Formula; Case; Theory; Remark; Polarization reversal barrier [meV per formula unit]; ΔE(reversed − initial), same dopant site occupancy [meV per formula unit]; Spontaneous polarisation along c, taken as half the switched charge [μC/cm2]
wurtzite Al₀.₇₅Sc₀.₂₅N carrying Ca on the cation sublattice at 4.17% site occupancy and O on the anion sublattice at 4.17% site occupancy; zero pressure, single Al₃₄Sc₁₂Ca₂N₄₆O₂ SQS realization, uniform (no nucleation or domain walls) switching through the layered hexagonal structure; r²SCAN; not checked against measurements; 135.8; 12.4; 111.4